{"formula": "amorphous InGaZnO4 of low density (5.53 g/cm³)", "case": "In atom (neighbours O at 2.08, 2.16, 2.21, 2.25, 2.25 and 2.35 Å; nearest metal Ga at 3.09 Å; 4.0 Å from the defect) at an O vacancy with one H 2.1 Å away (charge 0; as H on metal; the missing O was bonded to 2 In and 1 Zn; the metals nearest to the vacant site are In at 2.1 Å, In at 2.1 Å, Zn at 2.4 Å, Zn at 3.6 Å and Zn at 3.6 Å)", "xc": "LAK on r²SCAN geometries", "remark": "not checked against measurements; a learned potential made the glass; the structure isn't a minimum in HSE06; it may ionize in a larger cell; the isotropic part lacks core polarization; this form is never the stable one in HSE06", "¹¹⁵In Fermi contact hyperfine coupling [MHz]": 52.7, "A_min(¹¹⁵In) (hyperfine principal value of smallest magnitude) [MHz]": 52.5, "¹¹⁵In hyperfine coupling tensor principal component (intermediate in magnitude) [MHz]": 52.7, "¹¹⁵In A-tensor principal value (largest by absolute value) [MHz]": 53.0}